Within HSE06 with spin–orbit coupling, the ZnS1−xTex (x = 0.0625)–Ge heterointerface, strained to AlAs0.25P0.75 (110) (remark: this method failed a lab check: barrier for electrons) is found to have a conduction band offset of Ge with respect to ZnS0.9375Te0.0625 of -0.246 eV.

Within r2SCAN+rVV10, tetragonal V3B2(100)/cubic BaSe(100) (remark: this method failed a lab check: work of separation) is found to have a work per unit area to separate the interface into two free surfaces of 1.45 J/m2.

a bilayer with GeSe on top of SnSe2 was studied in r2SCAN+rVV10 with HSE06 band edges (remark: unreliable, as it has next to no gap; this method failed a lab check: barrier for holes), where its valence band offset of SnSe2 with respect to GeSe equals -0.969 eV.

Cu(111) on LaPO4(001) (monazite structure) was studied in r2SCAN+rVV10, where its vertical distance across the interface equals 1.94 angstrom.

Within r2SCAN+rVV10, antifluorite Rh2P(100)/hexagonal Hf(0001) is found to have a work per unit area to separate the interface into two free surfaces of 5.94 J/m2, a shortest film–substrate distance of 2.56 angstrom and a contact potential difference (CPD) of 0.26 eV.

Within r2SCAN+rVV10 with HSE06 band edges, the rocksaline MgMoN2(0001)/olivine-type Ca2GeO4(010) interface is found to have a valence band offset of MgMoN2 with respect to Ca2GeO4 of 5.67 eV and a conduction band offset of MgMoN2 with respect to Ca2GeO4 of 1.49 eV.

Within r2SCAN, a-Ta0.6Zn0.4O1.63N0.18 on a Ge substrate (remark: a learned potential made the glass; this method failed its lab check) is found to have a density of the dielectric of 7.014 g/cm3 and an electronic dielectric constant of the gate insulator of 4.256.

rhombohedral GeTe(11-20)/orthorhombic SrZrO3(010) was studied in r2SCAN+rVV10, where its work per unit area to separate the interface into two free surfaces equals 0.70 J/m2, its shortest film–substrate distance equals 1.88 angstrom and its dipole-induced potential shift at the interface equals 1.23 eV.

Within r2SCAN+rVV10, Pnma Ni2Si(101) on R3m MoS2(0001) is found to have a shortest film–substrate distance of 2.13 angstrom and a dipole-induced potential shift at the interface of 0.06 eV.

Within r2SCAN+rVV10, P42/mnm IrO2(110) on Fm-3m ZrN(100) is found to have a work per unit area to separate the interface into two free surfaces of 4.15 J/m2, a shortest film–substrate distance of 1.98 angstrom and a contact potential difference (CPD) of 3.98 eV.

AlAs/GaP on GaP0.875Sb0.125(001) was studied in HSE06 with spin–orbit coupling, where its conduction band offset of GaP with respect to AlAs equals 0.268 eV, its valence band offset of AlAs with respect to GaP equals -0.042 eV, its calculated band gap Eg of AlAs equals 1.761 eV and its calculated band gap Eg of GaP equals 1.987 eV.

Within r2SCAN+rVV10, cubic TiIr3(100)/hexagonal PtSn(10-10) is found to have a work per unit area to separate the interface into two free surfaces of 3.10 J/m2, a shortest film–substrate distance of 2.59 angstrom and a contact potential difference (CPD) of 0.61 eV.

Within r2SCAN+rVV10, orthorhombic Ge2ON2(100)/SiO2(101) [I-42d] is found to have a shortest film–substrate distance of 1.63 angstrom.

Within r2SCAN+rVV10, cubic Mg3NF3(100)/tetragonal SrTiN2(001) is found to have a work per unit area to separate the interface into two free surfaces of 1.05 J/m2, a shortest film–substrate distance of 2.27 angstrom and a dipole-induced potential shift at the interface of 0.67 eV.

Within r2SCAN+rVV10, C2/c Ta2O5(100) on P-6m2 WN(0001) (remark: this method missed its lab check) is found to have an out-of-plane high-frequency dielectric constant of the film of 5.12.

Experimentally, Al on ZrO2 has a Schottky barrier for electrons of 1.6 eV (film, internal photoemission). α-Al(100) on monoclinic ZrO2(111) was studied in r2SCAN+rVV10 with HSE06 band edges (remark: this method failed a lab check: a barrier's change between two metals on one substrate), where its electron barrier height equals 0.76 eV and its hole barrier height equals 4.44 eV.

B2 YAg(110)/tetragonal Sr2ZnN2(001) was studied in r2SCAN+rVV10 (remark: this method failed a lab check: work of separation), where its work per unit area to separate the interface into two free surfaces equals 1.55 J/m2.

Within r2SCAN, the Zr2Pd/c-BN(110) contact is found to have an interfacial energy of 2.21 J/m2.

Within HSE06, Sc in place of Al, Ga or In at the interface of In0.5Al0.5P on In0.5Ga0.5P(001) (1.55×10¹⁴ per cm²) is found to have a substitutional impurity energy on the gallium site in the bulk region of In0.5Ga0.5P, referenced to the principal interface site of 0.02 eV, a relative energy E_rel at the gallium site in the 4th atomic plane of In0.5Ga0.5P (main interface site as reference) of 0.02 eV, an energy at the Ga site in the second atomic layer of In0.5Ga0.5P relative to the main interface site of 0.00 eV and a substitutional impurity energy on the aluminum site in the bulk region of In0.5Al0.5P, referenced to the principal interface site of 0.03 eV.

the CaxPb1−xZrO3 (x = 0.5)–PbHfO3 heterointerface, strained to Ca0.5Pb0.5ZrO3 (001) was studied in a dielectric-dependent hybrid with spin–orbit coupling, where its valence band offset of Ca0.5Pb0.5ZrO3 with respect to PbHfO3 equals 0.213 eV, its calculated band gap Eg of Ca0.5Pb0.5ZrO3 equals 4.344 eV and its calculated band gap Eg of PbHfO3 equals 3.542 eV.

BiOBr monolayer supported on Ga(010) was studied in r2SCAN+rVV10 with HSE06 band edges (remark: this method failed a lab check: a barrier's change between two contacts, against spectra), where its hole barrier height equals 3.34 eV.

AlB2-type YSi2(10-10)/PbFCl-type LaSF(001) was studied in r2SCAN+rVV10 (remark: this method failed a lab check: work of separation), where its work per unit area to separate the interface into two free surfaces equals 0.95 J/m2.

Within r2SCAN+rVV10, orthorhombic HfSi(001)/triclinic CaGe2O5(100) is found to have a shortest film–substrate distance of 2.15 angstrom and a dipole-induced potential shift at the interface of -2.45 eV.

In0.5Ga0.5As/GaAs0.75Sb0.25 on InP(001) was studied in HSE06 with spin–orbit coupling, where its conduction band offset of GaAs0.75Sb0.25 with respect to In0.5Ga0.5As equals 0.240 eV, its valence band offset of In0.5Ga0.5As with respect to GaAs0.75Sb0.25 equals -0.291 eV, its calculated band gap Eg of In0.5Ga0.5As equals 0.652 eV and its calculated band gap Eg of GaAs0.75Sb0.25 equals 0.600 eV.